Formula	Space group	Theory	Remark	Mixing enthalpy (reference states: Cr and W, both in space group Im-3m) [meV/atom]
cubic CrW	Pm-3m	DFT (LDA)	doubtful: it includes the strain energy of another functional's geometry	32.84